Simulation summary

theta-aluminum oxide, complex formed by an aluminum monovacancy and an oxygen monovacancy (V_Al–V_O), charge -2, spin 1/2, on the Al site with 4 O at a mean 1.77 Å and the O site with 3 Al at a mean 1.83 Å, about Cs symmetry, nucleus: O with 3 Al at 1.75 to 1.85 Å, 1.85 Å from the atom with the most spin, mean of 2 alike
functional: DD-PBE0 on HSE06 geometries
¹⁷O A_iso: -35.8 MHz
anisotropic ¹⁷O hyperfine coupling constant b (A∥ = a + 2b): -3.29 MHz
¹⁷O C_Q: 4.09 MHz
local spin population from Voronoi analysis: 0.033 electrons

m-hafnia, chromium atom occupying a hafnium lattice site (Cr_Hf), charge -1, spin 3/2, about C1 symmetry, nucleus: O with 1 Cr at 2.04 Å and 2 Hf at 2.05 to 2.12 Å, 2.04 Å from the atom with the most spin
functional: r2SCAN on HSE06 geometries
remark: in a test radical the isotropic part was over 25% off the all-electron value
¹⁷O A_iso: 1.71 MHz
anisotropic ¹⁷O hyperfine coupling constant b (A∥ = a + 2b): 1.17 MHz